{"compound": "CdZn3S2Te2", "space_group": "R3m", "method": "vdW-DF-cx", "heat of formation [eV per atom]": -0.52}
{"compound": "CoIr₃Ge₄", "space_group": "Pm, no. 6", "method": "PET-OMat-S (machine-learned potential)", "heat of formation [eV per atom]": -0.29}
{"compound": "Sn₄ZrS₄Se₆", "space_group": "P3m1, no. 156", "method": "PET-OMAD-S+D3(BJ) (machine-learned potential)", "heat of formation [eV per atom]": -0.65}
{"compound": "SnPb₃Se₂Te₂", "space_group": "Fmm2, no. 42", "method": "MACE-MPA-0 (machine-learned potential)", "heat of formation [eV per atom]": -0.44}